crystal	symmetry	system	functional	remark	result
orthorhombic Sn2In4Ag2Au3Cu	Fmm2, #42	-	r2SCAN	doubtful	D(E) averaged from about 0.4 eV below to about 0.4 eV above EF 0.383 states/eV per atom
rhombohedral Sb4Se3	R-3m, #166	-	HSE06+D3(BJ)	-	D(E) averaged from about 0.4 eV below to about 0.4 eV above EF 0.075 states/eV per atom
Pt5SSe8Te	P3m1	-	LDA	doubtful	D(E) averaged from about 0.4 eV below to about 0.4 eV above EF 0.315 states/eV per atom
Mn3Co2Ni7	Pmmm	at 4 GPa	PBEsol	-	D(E) averaged from about 0.4 eV below to about 0.4 eV above EF 1.289 states/eV per atom; spin polarization near the Fermi level 22.50 %; maximum atom-resolved spin moment 2.742 μB
face-centered cubic Zr	-	-	HSE06	-	D(E) averaged from about 0.4 eV below to about 0.4 eV above EF 1.184 states/eV per atom
Sn4GaS8	F-43m	-	LAK	-	D(E) averaged from about 0.4 eV below to about 0.4 eV above EF 0.471 states/eV per atom
orthorhombic VTaRu2O8	Imm2, #44	+1.2% biaxial strain parallel to (010)	r²SCAN+SOC	-	D(E) averaged from about 0.4 eV below to about 0.4 eV above EF 0.430 states/eV per atom
trigonal CuBaTeO6	P312, #149	-	PBEsol	-	D(E) averaged from about 0.4 eV below to about 0.4 eV above EF 0.478 states/eV per atom